[r2SCAN+rVV10] amorphous SiO2 surface with OH at an areal density of 4.1 nm⁻², C atom (in C2H7NSi; bonded to 3 H and N; one of 2 alike) of the adsorbed product of the step O-H* + O-SiH(NMe2)2* → (O)2SiH(NMe2)* + HNMe2 (earlier: SiH(NMe2)3 binds at O-H and loses NMe2 as HNMe2), adsorbed at an areal density of 0.69/nm² (remark: one small patch, and a learned potential made the glass; the surface is metastable, as it has a lower form; the product may have lower forms): min. C-H bond distance = 1.09 Å, length of the longest carbon–hydrogen bond = 1.10 Å, C–N bond length = 1.45 Å, height h above the top non-H atom of the adsorbate-free slab = 2.6 Å
[r2SCAN+rVV10] bare Ru(0001) surface, C atom (bonded to 3 H and N, and to Ru of the surface; one of 2 alike) of intact adsorbed Ta(NMe2)5, adsorbed at an areal density of 0.99/nm² (remark: at best metastable, as a reacted form is lower): min. C-H bond distance = 1.10 Å, length of the longest carbon–hydrogen bond = 1.12 Å, C–N bond length = 1.46 Å, C–Ru bond length to the surface = 2.59 Å, height h above the top non-H atom of the adsorbate-free slab = 2.4 Å